HSE06@PBE run on Mg2PBr [P3m1], (0001) plane strained biaxially by -3.6%, remaining dimensions unchanged finished: theoretical lowest direct band-gap energy E_dir = 2.482 eV
PBE+D3(BJ) run on gray selenium (Se), +6.75% shear, axes [1-100] and [0001] finished: lowest ω_opt(Γ) (< 0 if imaginary) = 119.8 cm^-1